Simulation summary

Calculations on LaBiPbSnO₆ [R3] with vdW-DF yield a mean atomic volume of 17.4 Å^3/atom.
With HSE06, we obtain for a neutral Sb-on-Ga antisite (site 4 of 6) in Ga6AlSb7 [Cm] (42-atom cell) a theoretical max. energy gap near EF of 0.401 eV, a theoretical ε(lowest unoccupied) − ε(highest occupied) of 0.000 eV and a maximum spin magnetic moment on a single atom of 0.000 Bohr magnetons.
With SevenNet-l3i5 (machine-learned potential), we obtain for Y3RhO7 [C2221] a bulk elastic modulus of 136 GPa.
With r2SCAN, we obtain for Ti4Ni2Al5 [P2/m] a ΔEf of -0.44 eV per atom.